Computed values

vdW-DF-cx run on La3Y2LuSb3As3 (space group Cm) (remark: doubtful: it includes the strain energy of another functional's geometry) finished: formation enthalpy = -1.36 eV atom⁻¹
MACE-MPA-0 (machine-learned potential) run on Zr2TeS (space group Pmc21) finished: formation enthalpy = -1.09 eV atom⁻¹
DFT (PBEsol) run on IrSi2 (space group P-62m) finished: formation enthalpy = -0.34 eV atom⁻¹
DFT (PBEsol) run on BeSiP2 (space group Pna21) finished: formation enthalpy = -0.38 eV atom⁻¹
PET-OMat-S (machine-learned potential) run on BaTiAs2 (space group P63/mmc) finished: formation enthalpy = -0.86 eV atom⁻¹
r2SCAN+rVV10 run on RuNi (space group P3m1) finished: formation enthalpy = 0.19 eV atom⁻¹
WC run on TaRuFe4 (space group F-43m) (remark: doubtful: it includes the strain energy of another functional's geometry) finished: formation enthalpy = -0.07 eV atom⁻¹
hybrid DFT (HSE06) run on AuCu2VSe4 (space group P-42m) finished: formation enthalpy = -0.52 eV atom⁻¹
DFT (r2SCAN) run on Ti2C (space group P42/mnm) finished: formation enthalpy = -0.78 eV atom⁻¹
DFT (r2SCAN) run on Ba4BiTe2I (space group I4/mmm) finished: formation enthalpy = -1.88 eV atom⁻¹
MS2 run on LiAlS2 (space group I-42d) (remark: doubtful: it includes the strain energy of another functional's geometry) finished: formation enthalpy = -1.44 eV atom⁻¹
AM05 run on Ti3Ir2Ga3 (space group P-62m) (remark: doubtful: it includes the strain energy of another functional's geometry) finished: formation enthalpy = -0.67 eV atom⁻¹
rSCAN run on Ag5PdSn2 (space group I4/mmm) (remark: doubtful: it includes the strain energy of another functional's geometry) finished: formation enthalpy = -0.05 eV atom⁻¹
DFT (r2SCAN) run on In5P4Sb (space group I-4m2) finished: formation enthalpy = -0.32 eV atom⁻¹
TM run on Cu2HgBr2I2 (space group P1) (remark: doubtful: it includes the strain energy of another functional's geometry) finished: formation enthalpy = -0.33 eV atom⁻¹
LAK run on TaTiW6 (space group P4/mmm) finished: formation enthalpy = -0.04 eV atom⁻¹